Within DFT (PBEsol), gold on the aluminum site in γ′-Cu₃Al (1 of 8 replaced) is found to have a density of states within about 0.4 eV of the Fermi level of 0.306 states/eV per atom.

Sn substituting for In in TaNbIn (space group I4mm) (1 in 9) was studied in DFT (PBEsol), where its density of states within about 0.4 eV of the Fermi level equals 0.765 states/eV per atom.

Within DFT (PBEsol), MnPd₅ (space group C2/m, No. 12) (remark: not the ground state) is found to have a density of states within about 0.4 eV of the Fermi level of 1.181 states/eV per atom, a spin polarisation near the Fermi level of 20.56 %, a shear modulus (Hill average) of 59.94 GPa, a Young's modulus (Hill average) of 162.4 GPa, a highest zone-centre vibration of the computed cell of 233.4 cm⁻¹ and a largest spin moment on one atom of 3.957 μB.

Within SCAN, C15 CaPd2 (space group Fd-3m) is found to have a density of states within about 0.4 eV of the Fermi level of 0.472 states/eV per atom.

Within r2SCAN meta-GGA, MoCrC₂ (space group P6₃/mmc, No. 194) is found to have a density of states within about 0.4 eV of the Fermi level of 0.569 states/eV per atom.

Within DFT-LDA, Sr₂MnFeO₆ (space group P4/mmm, No. 123) is found to have a density of states within about 0.4 eV of the Fermi level of 0.450 states/eV per atom, a spin polarisation near the Fermi level of 36.29 % and a largest spin moment on one atom of 2.659 μB.

Ge substituting for In in Co4InSe8 (space group F-43m) (1 in 4) was studied in r2SCAN+SOC, where its density of states within about 0.4 eV of the Fermi level equals 0.482 states/eV per atom.

La₂Cu₄Ga₃Sn (space group P4̄m2, No. 115) was studied in r2SCAN+SOC, where its density of states within about 0.4 eV of the Fermi level equals 0.503 states/eV per atom.